Calculated properties

WHfSe2Te2 (P-6m2), Sb substituting for Te, 1 in 8 by PBE+D3(BJ) -> energy of substitution 0.4 eV
ZrMoN₂ (P6̄m2, no. 187), O-on-N substitution, 1 out of 18 by r2SCAN meta-GGA -> energy of substitution -1.1 eV
Ge₃Si₃N₈ (R3, no. 146), Sb-on-Ge substitution, 1 out of 6 by DFT-LDA (remark: doubtful) -> energy of substitution 3.6 eV
In₃Ga₂AlAs₆ (P4̄m2, no. 115), Ge-on-As substitution (site 2 of 3), 1 out of 12 by DFT-LDA -> energy of substitution 1.1 eV
Hf₃InN₄ (Pm3̄m, no. 221), Zr-on-Hf substitution, 1 out of 24 by r2SCAN meta-GGA -> energy of substitution -0.2 eV
SnPtSe4 (P-3m1), Bi substituting for Se (next to 3 Sn), 1 in 16 by PBE+D3(BJ) -> energy of substitution 1.2 eV
NaCdSb (Pnma, no. 62), In-on-Cd substitution, 1 out of 8 by r²SCAN+rVV10 -> energy of substitution 0.5 eV
Si₂CGe (Pmm2, no. 25), O-on-C substitution, 1 out of 8 by r2SCAN meta-GGA -> energy of substitution -3.4 eV
α-Sn (Fd3̄m, no. 227), Si at a substitutional site, 1 out of 32 by LAK (remark: doubtful: it includes the strain energy of another functional's geometry) -> energy of substitution 0.6 eV
HgZn₂SeTe₂ (Cm, no. 8), Ag-on-Hg substitution, biaxially strained by +4.5% in the ordered crystal's own (101̄0) plane, 1 out of 4 by optB86b-vdW (remark: doubtful: it includes the strain energy of another functional's geometry) -> energy of substitution 0.6 eV
CoNi (P6̄m2, no. 187), Ir-on-Co substitution, 1 out of 18 by DFT (PBEsol) -> energy of substitution 0.2 eV
CaF2-type CoSi₂, Al-on-Si substitution, 1 out of 16 by DFT (PBEsol) -> energy of substitution 0.3 eV
Ti₃Se₄ (P6₃/m, no. 176), S-on-Se substitution (4-fold site), 1 out of 16 by PET-OMat-S (machine-learned potential) -> energy of substitution -0.4 eV
InGaAl₂N₄ (Pm, no. 6), Mg-on-Al substitution (site 2 of 2), 1 out of 8 by rSCAN (remark: doubtful: it includes the strain energy of another functional's geometry) -> energy of substitution 2.8 eV
LiSrSbS₃ (P2₁/c, no. 14), Cd-on-Li substitution, 1 out of 4 by AM05 (remark: doubtful: it includes the strain energy of another functional's geometry) -> energy of substitution 2.0 eV
Ti2InN3 (P-3m1), O substituting for N (next to 3 In and 3 Ti), 1 in 12 by DFT (PBE) (remark: doubtful: it includes the strain energy of another functional's geometry) -> energy of substitution -2.0 eV